Simulation summary

| Compound | Symmetry | Theory | Permittivity at 633 nm (ε1) | Permittivity at 633 nm (ε2) |
|---|---|---|---|---|
| SmCu2Ge2 | I4/mmm | r2SCAN meta-GGA | -1.0 | 16 |
| BaPd2Si | Pmmn | r2SCAN meta-GGA | -2.5 | 11 |
| Ge1 Os1 Zr1 | P-62m, hexagonal | r2SCAN meta-GGA | 14 | 17 |
| Ag3 Au2 Ga1 | Pmm2, orthorhombic | r2SCAN meta-GGA | -15 | 11 |